Calculated properties

amorphous HfO2 between TiN(001) electrodes with 5.2 more O per nm², Hf atom (bonded to 8 O at 2.07 to 2.42 Å; 3.3 Å into the amorphous HfO2 from the electrode's outer plane) in a stack
functional: r²SCAN ΔSCF
remark: atoms' shifts narrowly missed their lab check; one small model of the interface; the stack has a lower, rebuilt form; the oxide's binding energies are probably too high
difference of the Hf 4f binding energy from that of gaseous HfF4 (the solid's counted from the Fermi level, and the gas's from the vacuum level): -8.18 eV